Relaxed structures from a DFT study of NO adsorbed on Si0.5Ge0.5(100), with OH on each dimer's Si and H on its Ge, on alternate sides of the row

They can include metastable forms and reference structures, such as a clean host or a free molecule. Learned potentials proposed many of the starting structures, and made any amorphous part.

A slab (Ge28H24NO5Si28, net moment 1 μB), relaxed in r2SCAN+rVV10 with the first 32 atoms held:
86
Lattice="11.0667 0 0 0 11.0667 0 0 0 28" pbc="T T F"
H 3.598 0.842 5.015
H 9.121 0.841 5.006
H 4.704 1.916 5.021
H 10.257 1.954 5.036
H 0.807 3.582 5.037
H 6.372 3.599 5.017
H 1.93 4.685 5.029
H 7.483 4.721 5.046
H 9.133 6.326 5.044
H 3.584 6.371 5
H 4.724 7.489 5.036
H 10.237 7.505 5.044
H 0.831 9.102 5.049
H 6.342 9.119 5.042
H 1.928 10.234 5.017
H 7.467 10.225 5.018
Ge 2.767 0 5.959
Ge 8.3 0 5.959
Si 0 2.767 5.959
Ge 5.533 2.767 5.959
Ge 2.767 5.533 5.959
Si 8.3 5.533 5.959
Si 0 8.3 5.959
Si 5.533 8.3 5.959
Si 1.383 1.383 7.343
Ge 6.917 1.383 7.343
Si 4.15 4.15 7.343
Ge 9.683 4.15 7.343
Si 1.383 6.917 7.343
Si 6.917 6.917 7.343
Ge 4.15 9.683 7.343
Ge 9.683 9.683 7.343
Si 2.723 2.809 8.673
Si 0.048 5.517 8.702
Ge 5.536 5.53 8.72
Ge 2.755 8.275 8.741
Si 8.258 8.304 8.689
Si 5.547 11.051 8.716
Ge 0.001 0.04 8.761
Ge 8.332 2.738 8.787
Ge 4.115 1.392 9.991
Ge 9.665 6.903 9.993
Si 1.371 4.136 10.128
Si 6.933 4.161 10.065
Si 1.4 9.693 10.061
Si 9.719 1.396 10.223
Ge 4.161 6.91 10.216
Ge 6.901 9.665 10.165
Ge 5.532 2.781 11.383
Si 8.28 5.541 11.362
Ge 11.056 8.323 11.38
Si 2.771 11.053 11.359
Si 0.042 2.769 11.563
Ge 2.731 5.491 11.616
Si 5.534 8.296 11.631
Ge 8.339 11.058 11.621
Si 1.454 1.296 12.808
Ge 9.642 4.227 12.842
Si 6.981 6.838 12.843
Si 4.08 9.756 12.834
Ge 6.832 1.422 12.932
Si 9.763 9.612 12.915
Ge 4.22 4.096 12.991
Ge 1.29 6.969 12.959
Si 5.005 0.421 14.114
Ge 3.266 2.156 14.136
Si 6.11 5.06 14.15
Si 10.503 6.03 14.149
Ge 8.786 7.785 14.118
Ge 2.244 8.903 14.12
Si 0.476 10.622 14.071
Ge 7.801 3.297 14.152
N 2.939 5.698 15.02
H 8.362 8.151 15.549
O 11.063 0.002 15.596
H 2.83 2.48 15.579
H 8.209 2.954 15.594
H 2.638 8.591 15.576
O 5.373 10.922 15.629
O 10.797 5.46 15.674
O 5.902 5.425 15.751
H 5.333 6.17 15.963
H 0.561 0.627 16.058
H 5.899 0.429 16.192
O 2.811 5.52 16.157
H 0.005 6.09 16.345

A slab (Ge28H24NO5Si28, net moment 1 μB), relaxed in r2SCAN+rVV10 with the first 32 atoms held:
86
Lattice="11.0667 0 0 0 11.0667 0 0 0 28" pbc="T T F"
H 3.598 0.842 5.015
H 9.121 0.841 5.006
H 4.704 1.916 5.021
H 10.257 1.954 5.036
H 0.807 3.582 5.037
H 6.372 3.599 5.017
H 1.93 4.685 5.029
H 7.483 4.721 5.046
H 9.133 6.326 5.044
H 3.584 6.371 5
H 4.724 7.489 5.036
H 10.237 7.505 5.044
H 0.831 9.102 5.049
H 6.342 9.119 5.042
H 1.928 10.234 5.017
H 7.467 10.225 5.018
Ge 2.767 0 5.959
Ge 8.3 0 5.959
Si 0 2.767 5.959
Ge 5.533 2.767 5.959
Ge 2.767 5.533 5.959
Si 8.3 5.533 5.959
Si 0 8.3 5.959
Si 5.533 8.3 5.959
Si 1.383 1.383 7.343
Ge 6.917 1.383 7.343
Si 4.15 4.15 7.343
Ge 9.683 4.15 7.343
Si 1.383 6.917 7.343
Si 6.917 6.917 7.343
Ge 4.15 9.683 7.343
Ge 9.683 9.683 7.343
Si 2.725 2.808 8.675
Si 0.048 5.517 8.704
Ge 5.537 5.528 8.723
Ge 2.753 8.277 8.743
Si 8.257 8.305 8.686
Si 5.547 11.051 8.714
Ge 0 0.041 8.76
Ge 8.334 2.737 8.785
Ge 4.117 1.385 9.993
Ge 9.662 6.908 9.991
Si 1.364 4.128 10.13
Si 6.938 4.154 10.067
Si 1.394 9.699 10.064
Si 9.714 1.392 10.223
Ge 4.17 6.921 10.216
Ge 6.909 9.674 10.161
Ge 5.533 2.775 11.385
Si 8.283 5.542 11.359
Ge 11.042 8.334 11.383
Si 2.765 11.058 11.364
Si 0.034 2.757 11.567
Ge 2.733 5.493 11.597
Si 5.545 8.315 11.629
Ge 8.338 11.061 11.632
Si 1.443 1.29 12.823
Ge 9.637 4.225 12.843
Si 6.985 6.844 12.834
Si 4.095 9.777 12.833
Ge 1.3 6.981 12.92
Ge 6.832 1.419 12.976
Ge 4.209 4.086 12.956
Si 9.767 9.63 12.952
Si 4.947 0.476 14.147
Ge 3.224 2.201 14.15
Si 6.041 5.095 14.118
Si 10.553 6.014 14.128
Ge 8.814 7.751 14.112
Ge 2.286 8.866 14.114
Si 0.535 10.58 14.107
Ge 7.768 3.346 14.151
N 8.094 10.854 15.009
H 2.8 2.544 15.582
H 8.181 3.01 15.597
O 5.554 5.532 15.641
H 8.391 8.058 15.565
H 2.678 8.52 15.56
O 5.185 0.096 15.74
O 10.892 5.47 15.655
O 0.29 10.936 15.703
H 10.625 0.45 15.935
H 5.857 10.498 15.92
O 8.446 0.197 16.038
H 6.224 5.899 16.225
H 0.375 6.03 16.209

A slab (Ge28H24NO5Si28, net moment 1 μB), relaxed in r2SCAN+rVV10 with the first 32 atoms held:
86
Lattice="11.0667 0 0 0 11.0667 0 0 0 28" pbc="T T F"
H 3.598 0.842 5.015
H 9.121 0.841 5.006
H 4.704 1.916 5.021
H 10.257 1.954 5.036
H 0.807 3.582 5.037
H 6.372 3.599 5.017
H 1.93 4.685 5.029
H 7.483 4.721 5.046
H 9.133 6.326 5.044
H 3.584 6.371 5
H 4.724 7.489 5.036
H 10.237 7.505 5.044
H 0.831 9.102 5.049
H 6.342 9.119 5.042
H 1.928 10.234 5.017
H 7.467 10.225 5.018
Ge 2.767 0 5.959
Ge 8.3 0 5.959
Si 0 2.767 5.959
Ge 5.533 2.767 5.959
Ge 2.767 5.533 5.959
Si 8.3 5.533 5.959
Si 0 8.3 5.959
Si 5.533 8.3 5.959
Si 1.383 1.383 7.343
Ge 6.917 1.383 7.343
Si 4.15 4.15 7.343
Ge 9.683 4.15 7.343
Si 1.383 6.917 7.343
Si 6.917 6.917 7.343
Ge 4.15 9.683 7.343
Ge 9.683 9.683 7.343
Si 2.724 2.808 8.675
Si 0.048 5.517 8.704
Ge 5.537 5.528 8.721
Ge 2.753 8.276 8.743
Si 8.257 8.306 8.687
Si 5.547 11.051 8.714
Ge -0.001 0.042 8.759
Ge 8.334 2.737 8.785
Ge 4.119 1.387 9.992
Ge 9.662 6.909 9.992
Si 1.363 4.127 10.13
Si 6.938 4.155 10.066
Si 1.393 9.699 10.062
Si 9.713 1.391 10.224
Ge 4.168 6.917 10.215
Ge 6.911 9.676 10.162
Ge 5.535 2.777 11.384
Si 8.284 5.54 11.359
Ge 11.045 8.334 11.384
Si 2.765 11.057 11.36
Si 0.033 2.756 11.571
Ge 2.729 5.49 11.599
Si 5.544 8.311 11.623
Ge 8.341 11.061 11.636
Si 1.447 1.288 12.822
Ge 9.634 4.223 12.849
Si 6.987 6.849 12.829
Si 4.085 9.762 12.825
Ge 1.292 6.973 12.922
Ge 6.829 1.418 12.967
Ge 4.208 4.083 12.955
Si 9.77 9.629 12.955
Si 4.97 0.433 14.128
Ge 3.245 2.18 14.143
Si 6.032 5.11 14.112
Si 10.538 6.018 14.134
Ge 8.807 7.762 14.115
Ge 2.285 8.852 14.115
Si 0.547 10.577 14.109
Ge 7.755 3.352 14.154
N 8.438 0.136 15.008
H 2.818 2.523 15.579
H 8.158 3.039 15.608
O 5.561 5.558 15.637
H 8.373 8.101 15.555
H 2.686 8.509 15.558
O 5.279 10.908 15.644
O 10.885 5.47 15.659
O 0.342 10.938 15.713
H 10.841 0.615 15.931
H 6.105 6.213 16.084
O 8.323 0.078 16.159
H 0.338 6.048 16.224
H 5.636 0.446 16.299

A slab (Ge28H24NO5Si28, net moment 1 μB), relaxed in r2SCAN+rVV10 with the first 32 atoms held:
86
Lattice="11.0667 0 0 0 11.0667 0 0 0 28" pbc="T T F"
H 3.598 0.842 5.015
H 9.121 0.841 5.006
H 4.704 1.916 5.021
H 10.257 1.954 5.036
H 0.807 3.582 5.037
H 6.372 3.599 5.017
H 1.93 4.685 5.029
H 7.483 4.721 5.046
H 9.133 6.326 5.044
H 3.584 6.371 5
H 4.724 7.489 5.036
H 10.237 7.505 5.044
H 0.831 9.102 5.049
H 6.342 9.119 5.042
H 1.928 10.234 5.017
H 7.467 10.225 5.018
Ge 2.767 0 5.959
Ge 8.3 0 5.959
Si 0 2.767 5.959
Ge 5.533 2.767 5.959
Ge 2.767 5.533 5.959
Si 8.3 5.533 5.959
Si 0 8.3 5.959
Si 5.533 8.3 5.959
Si 1.383 1.383 7.343
Ge 6.917 1.383 7.343
Si 4.15 4.15 7.343
Ge 9.683 4.15 7.343
Si 1.383 6.917 7.343
Si 6.917 6.917 7.343
Ge 4.15 9.683 7.343
Ge 9.683 9.683 7.343
Si 2.723 2.809 8.674
Si 0.047 5.517 8.703
Ge 5.538 5.529 8.721
Ge 2.755 8.275 8.742
Si 8.257 8.305 8.688
Si 5.546 11.051 8.714
Ge 0.001 0.042 8.761
Ge 8.334 2.737 8.787
Ge 4.115 1.388 9.988
Ge 9.663 6.904 9.99
Si 1.364 4.131 10.13
Si 6.937 4.159 10.065
Si 1.398 9.697 10.06
Si 9.719 1.395 10.225
Ge 4.166 6.915 10.217
Ge 6.904 9.671 10.164
Ge 5.532 2.777 11.375
Si 8.288 5.537 11.364
Ge 11.051 8.326 11.374
Si 2.772 11.053 11.36
Si 0.035 2.767 11.572
Ge 2.725 5.494 11.609
Si 5.538 8.306 11.63
Ge 8.34 11.061 11.63
Si 1.449 1.288 12.812
Si 6.985 6.843 12.832
Si 4.083 9.76 12.837
Ge 6.834 1.433 12.934
Ge 9.649 4.237 12.863
Ge 1.294 6.985 12.934
Si 9.765 9.611 12.919
Ge 4.21 4.082 12.955
Si 5.009 0.429 14.113
Ge 3.262 2.16 14.133
Si 6.05 5.087 14.11
Ge 8.789 7.777 14.121
Ge 2.26 8.886 14.125
Si 0.488 10.602 14.08
Ge 7.775 3.331 14.15
Si 10.53 6.058 14.157
H 2.828 2.489 15.577
H 8.164 2.99 15.601
O 5.576 5.525 15.644
H 8.359 8.138 15.553
H 2.659 8.543 15.569
O 5.376 10.938 15.632
O 0 11.046 15.603
O 10.846 5.692 15.738
H 0.675 5.405 15.946
H 0.631 0.477 16.13
H 6.135 6.153 16.111
H 5.931 0.435 16.177
O 2.607 5.194 16.801
N 3.339 6.033 17.088
